| compound | symmetry | case | theory | remark | result |
|---|---|---|---|---|---|
| In3Ga2P3Sb2 | R3m, #160 | under uniaxial strain of +3% in the [1-100] direction | PBEsol | - | min. optical phonon freq. at Γ (imag. as negative) 24.66 cm^-1 |
| Ag2BiAsO6 | C2, #5 | - | r2SCAN | - | smallest first-neighbour distance of bismuth 2.110 Å; largest Bi–ligand distance in the first coordination shell 2.131 Å |
| LaGeNO2 | Imma | - | PBEsol | doubtful | orientationally averaged electronic relative permittivity εr,∞ 7.049; direction-averaged n(0) 2.655 |
| TaNbPt2Pd8 | C2/m, #12 | +4.5% strain along the [100] axis, no transverse cell relaxation | PBEsol | - | min. optical phonon freq. at Γ (imag. as negative) 45.44 cm^-1 |